{"formula": "Li3RhO4", "sg": "Cmmm, no. 65", "xc": "PBEsol", "largest single-site spin moment (m_max) [Bohr magnetons]": 0.818}
{"formula": "RaS2", "sg": "C2/c, no. 15", "xc": "AM05", "enthalpy of formation [eV/atom]": -1.31}
{"formula": "LaFCl2", "sg": "C2/c", "case": "on the lattice of TbFCl2", "xc": "PBEsol", "remark": "without LO-TO splitting", "highest phonon wavenumber at q = 0 (without LO–TO splitting) [1/cm]": 498}
{"formula": "TiMnRhGe", "sg": "F-43m, no. 216", "case": "+1.6% (001) biaxial strain", "xc": "TASK", "theoretical lowest direct band-gap energy E_dir [eV]": 0.370}